Calculated properties

Compound & Symmetry & System & Theory & Result \\
\hline
V2AlC & P63/mmc & MAX phase, tensile loading along [2-1-10] under uniaxial-stress conditions & RPBE & true tensile stress (at 1% tensile strain) 2.80 GPa; true tensile stress (at 2.5% tensile strain) 6.70 GPa; true tensile stress (at 5% tensile strain) 12.5 GPa; true tensile stress (at 7.5% tensile strain) 17.3 GPa; true tensile stress (at 10% tensile strain) 21.2 GPa; true tensile stress (at 12.5% tensile strain) 24.2 GPa \\
W & Im-3m & ordered alloy formed by replacing 1 out of every 16 W atoms with La, uncharged W15La ordered cell, symmetry Pm-3m, pulled along [100] under uniaxial stress & RPBE & true tensile stress (at 1% tensile strain) 3.40 GPa; true tensile stress (at 2.5% tensile strain) 7.98 GPa; true tensile stress (at 5% tensile strain) 14.3 GPa; true tensile stress (at 7.5% tensile strain) 19.0 GPa; true tensile stress (at 8.8% tensile strain) 20.4 GPa; true tensile stress (at 10% tensile strain) 21.2 GPa \\